Calculations on the reaction [CHO2]* + Mo(CO)6 → [CHO2]Mo(CO)5* + CO at a full inhibitor layer of HCOOH (bound by HCOOH + NH2* → CHO2* + NH3; 4.3 per nm²), less one molecule per cell, on amorphous Si3N4 with 4.3 NH2 and 4.3 NH per nm² (1.16 nm² cell, gas at 10 Pa) with transition-state theory on optB88-vdW//r2SCAN+rVV10 (remark: not checked against measurements; its edge-sharing tetrahedra may be unusually reactive; one patch of a glass that a learned potential made; the slab has a lower form; with estimated vibrations) yield a log₁₀ of the net reaction rate per surface site (s⁻¹) at 150 °C, side reactions ignored of -5.6, a log₁₀ of the net reaction rate per surface site (s⁻¹) at 250 °C, side reactions ignored of -4.4 and a log₁₀ of the net reaction rate per surface site (s⁻¹) at 350 °C, side reactions ignored of -3.6.